transition-state theory on optB88-vdW//r2SCAN+rVV10 gives the reaction [C6H6N]* + MoCl5 → Cl* + [C6H6N]MoCl4 at a full inhibitor layer of aniline (bound by aniline + OH* → C6H6N* + H2O; 4.2 per nm²), less one molecule per cell, on Cu2O(100) model of the Cu native oxide, with 5.6 bridging OH sites per nm² (lateral cell area 1.43 nm², under 10 Pa of gas) (remark: not checked against measurements; a structure isn't fully relaxed; from a constrained structure, not a true saddle; the adsorbed precursor is ionized, so this holds only at about one per cell; with estimated vibrations) a log10 of the rate constant of the reaction from the adsorbed state in s⁻¹ (400 °C) of 0.1.
transition-state theory on optB88-vdW//r2SCAN+rVV10 gives the reaction AlMe2(OiPr) → C5H12AlO* + H* (by C-H scission, with the H going to the surface's N; AlMe2(OiPr) = isopropoxodimethylaluminium) on bare TiN(100) slab (lateral cell area 1.16 nm², under 10 Pa of gas) (remark: r2SCAN+rVV10 missed its lab check on sticking probabilities) a log10 of the rate constant of the reaction from the adsorbed state in s⁻¹ (250 °C) of -0.9.
transition-state theory on optB88-vdW//r2SCAN+rVV10 predicts that the reaction [C4H9S]* + SiH2I2 → I* + [C4H9S]SiH2I* at a full inhibitor layer of butanethiol (bound by BuSH → C4H9S* + ½ H2; 6.1 per nm²) on bare Cu(111) (1.48 nm² cell, gas at 10 Pa) (remark: not checked against measurements; a higher saddle may lie on the way; an inhibitor lifts off the surface, over an unknown barrier; from a constrained structure, not a true saddle; includes a rearrangement of the surface; the top may be a constrained point on the way into the layer; with estimated vibrations) has a log10 of the rate constant of the reaction from the adsorbed state in s⁻¹ (400 °C) of -3.7.
transition-state theory on rev-vdW-DF2//r2SCAN+rVV10 predicts that the reaction [C5H7O2]* + MoCp2H2 → H* + [C5H7O2]MoH(C5H5)2 (MoCp2H2 = bis(cyclopentadienyl)dihydridomolybdenum) at a full inhibitor layer of acetylacetone (enol) (bound by Hacac + NH2* → C5H7O2* + NH3; 3.4 per nm²), less one molecule per cell, on amorphous Si3N4, surface groups: 4.3 NH2/nm² + 4.3 NH/nm² (lateral cell area 1.16 nm², under 10 Pa of gas) (remark: not checked against measurements; a higher saddle may lie on the way; a spectator ligand has slipped on or left its metal; an unconfirmed saddle; its edge-sharing tetrahedra may be unusually reactive; one patch of a glass that a learned potential made; the slab has a lower form; with estimated vibrations) has a log10 of the rate constant of the reaction from the adsorbed state in s⁻¹ (250 °C) of -32.1.
transition-state theory on rev-vdW-DF2//r2SCAN+rVV10 gives the reaction Ru(tmm)(CO)3 → Ru(tmm)(CO)2* + CO (Ru(tmm)(CO)3 = tricarbonyl(trimethylenemethane)ruthenium) at a full inhibitor layer of butylphosphonic acid (bound by BuPO3H2 + OH* → PC4H10O3* + H2O; 5.4 per nm²), less one molecule per cell, on amorphous Al2O3 surface with an OH density of 7.2 nm⁻² (lateral cell area 1.11 nm², under 10 Pa of gas) (remark: not checked against measurements; a structure isn't fully relaxed; from a constrained structure, not a true saddle; one patch of a glass that a learned potential made; other bonds change too; the reference layer relaxed to a lower form; the slab has a lower form; with estimated vibrations) a log10 of the rate constant of the reaction from the adsorbed state in s⁻¹ (250 °C) of -49.3.
transition-state theory on HSE06-D3(BJ)//r2SCAN+rVV10 gives the reaction O-[C3H9Si]* + Ru(EtCp)2 → O-Ru(EtCp)* + [C3H9Si]EtCp (Ru(EtCp)2 = bis(ethylcyclopentadienyl)ruthenium) at a full inhibitor layer of (diethylamino)trimethylsilane (bound by SiMe3(NEt2) + H* → SiC3H9* + C4H11N; 2.8 per nm²), less one molecule per cell, on amorphous SiO2 with 4.1 OH per nm² (1.45 nm² cell, gas at 10 Pa) (remark: not checked against measurements; a higher saddle may lie on the way; from a constrained structure, not a true saddle; one patch of a glass that a learned potential made; the slab has a lower form; with estimated vibrations) a log10 of the rate constant of the reaction from the adsorbed state in s⁻¹ (250 °C) of -30.2.
transition-state theory on HSE06-D3(BJ)//r2SCAN+rVV10 predicts that the reaction Hf(NMe2)4 → HfC8H24N4(H)* (in which the surface's O-H bond parts, with what it took from the surface in brackets; Hf(NMe2)4 = tetrakis(dimethylamido)hafnium) at a full inhibitor layer of ethanol (bound by EtOH + OH* → C2H5O* + H2O; 5.9 per nm²) on amorphous HfO2 surface with an OH density of 6.7 nm⁻² (lateral cell area 1.19 nm², under 10 Pa of gas) (remark: not checked against measurements; one patch of a glass that a learned potential made; with estimated vibrations) has a log10 of the rate constant of the reaction from the adsorbed state in s⁻¹ (250 °C) of -14.4.
transition-state theory on optB88-vdW//r2SCAN+rVV10 predicts that the reaction MoO2Cl2 → MoO2Cl2* (between the inhibitors) at a full inhibitor layer of butylphosphonic acid (bound by BuPO3H2 → PC4H10O3* + ½ H2; 5.4 per nm²), less one molecule per cell, on pristine W(110) (lateral cell area 1.48 nm², under 10 Pa of gas) (remark: not checked against measurements; from a constrained structure, not a true saddle; the adsorbed precursor is ionized, so this holds only at about one per cell; the inhibitors move aside, over an unknown barrier; the reference layer relaxed to a lower form; the top may be a constrained point on the way into the layer; with estimated vibrations) has a log10 of the rate constant of the reaction from the adsorbed state in s⁻¹ (400 °C) of 6.5.
transition-state theory on rev-vdW-DF2//r2SCAN+rVV10 gives the reaction [C6H17N2Si]* + HfCpCl3 → Cl* + [C6H17N2Si]Hf(C5H5)Cl2* (HfCpCl3 = trichloro(cyclopentadienyl)hafnium) at a full inhibitor layer of bis(dimethylamino)dimethylsilane (bound by SiMe2(NMe2)2 → SiC6H17N2* + ½ H2; 1.9 per nm²) on bare Ru(0001) (1.57 nm² cell, gas at 10 Pa) (remark: not checked against measurements; from a constrained structure, not a true saddle; with estimated vibrations) a log10 of the rate constant of the reaction from the adsorbed state in s⁻¹ (250 °C) of 0.4.
transition-state theory on HSE06-D3(BJ)//r2SCAN+rVV10 gives the reaction [C2H5O]* + Hf(NMe2)4 → NMe2* + [C2H5O]Hf(NMe2)3 (Hf(NMe2)4 = tetrakis(dimethylamido)hafnium) at a full inhibitor layer of ethanol (bound by EtOH + OH* → C2H5O* + H2O; 3.4 per nm²), less one molecule per cell, on amorphous MoO3 with 4.1 OH per nm² (a model of molybdenum's native oxide) (1.46 nm² cell, gas at 10 Pa) (remark: not checked against measurements; a higher saddle may lie on the way; a structure isn't fully relaxed; from a constrained structure, not a true saddle; its electronic state is in doubt; one patch of a glass that a learned potential made; with estimated vibrations) a log10 of the rate constant of the reaction from the adsorbed state in s⁻¹ (250 °C) of 5.9.
transition-state theory on rev-vdW-DF2//r2SCAN+rVV10 gives the reaction O-H* + Ru(tmm)(CO)3 → O-Ru(CO)3(tmm·H)* (Ru(tmm)(CO)3 = tricarbonyl(trimethylenemethane)ruthenium) at a full inhibitor layer of trimethoxy(propyl)silane (bound by Si(nPr)(OMe)3 + H* → SiC5H13O2* + CH4O; 2.0 per nm²) on amorphous TiO2 surface with an OH density of 4.1 nm⁻² (lateral cell area 1.46 nm², under 10 Pa of gas) (remark: not checked against measurements; one patch of a glass that a learned potential made; with estimated vibrations) a log10 of the rate constant of the reaction from the adsorbed state in s⁻¹ (250 °C) of -6.8.
transition-state theory on rev-vdW-DF2//r2SCAN+rVV10 gives the reaction [C6H17N2Si]* + Hf(NMe2)4 → NMe2* + [C6H17N2Si]Hf(NMe2)3* (Hf(NMe2)4 = tetrakis(dimethylamido)hafnium) at a full inhibitor layer of bis(dimethylamino)dimethylsilane (bound by SiMe2(NMe2)2 → SiC6H17N2* + ½ H2; 0.7 per nm²) on bare Co(0001) (1.47 nm² cell, gas at 10 Pa) (remark: not checked against measurements; from a constrained structure, not a true saddle; with estimated vibrations) a log10 of the rate constant of the reaction from the adsorbed state in s⁻¹ (250 °C) of -13.1.
transition-state theory on optB88-vdW//r2SCAN+rVV10 predicts that the reaction Ge-H* + aniline → Ge-NHPh* + H2 on 2×1 reconstruction of the Si0.5Ge0.5 (100) surface terminated with one hydrogen per dimerized atom (lateral cell area 1.22 nm², under 10 Pa of gas) (remark: r2SCAN+rVV10 missed its lab check on sticking probabilities; from a constrained structure, not a true saddle; one random arrangement of the alloy; with estimated vibrations) has a log10 of the rate constant of the reaction from the adsorbed state in s⁻¹ (250 °C) of -6.7.
transition-state theory on rev-vdW-DF2//r2SCAN+rVV10 predicts that the reaction MoO2Cl2 → MoO2Cl* + Cl* at a full inhibitor layer of ethanol (bound by EtOH → C2H5O* + ½ H2; 4.2 per nm²) on pristine Pt(111) (lateral cell area 1.67 nm², under 10 Pa of gas) (remark: not checked against measurements; from a constrained structure, not a true saddle; the inhibitors move aside, over an unknown barrier; the reference layer relaxed to a lower form; the top may be a constrained point on the way into the layer; with estimated vibrations) has a log10 of the rate constant of the reaction from the adsorbed state in s⁻¹ (400 °C) of 8.0.
transition-state theory on HSE06-D3(BJ)//r2SCAN+rVV10 gives the reaction [C6H5N]H* + Ru(EtCp)2 → [C6H5N]Ru(EtCp)* + EtCpH (Ru(EtCp)2 = bis(ethylcyclopentadienyl)ruthenium) at a full inhibitor layer of aniline (bound by aniline + OH* → C6H6N* + H2O; 2.3 per nm²), less one molecule per cell, on hydroxylated m-ZrO2(-111) surface (4.5 bridging OH/nm²) (lateral cell area 1.33 nm², under 10 Pa of gas) (remark: not checked against measurements; with estimated vibrations) a log10 of the rate constant of the reaction from the adsorbed state in s⁻¹ (250 °C) of -18.5.